Calculated properties

r2SCAN gives Zn2Ti3O8 (space group R-3m) an electronic permittivity of 5.36, a lowest optical vibration at Γ of -87 cm⁻¹ and a highest vibration at Γ, with the longitudinal shift of 738 cm⁻¹.